First-principles data

According to DFT (PBEsol), AlBSb$_2$ (P$\bar{4}$m2, No. 115) has an E$_{form}$ of 0.31 eV per atom.

According to r²SCAN+D3(BJ), HfZrS$_2$SeTe (Pm, No. 6) ((2,2) superlattice) has an E$_{form}$ of -1.57 eV per atom.

According to vdW-DF-cx, Hf2Zr2CN3 (Cm) (4 + 4 superlattice) has an E$_{form}$ of -1.94 eV per atom.

According to DFT (PBE), Y2ScInN4 (R-3m) (1 + 1 superlattice) (remark: doubtful: it includes the strain energy of another functional's geometry) has an E$_{form}$ of -1.22 eV per atom.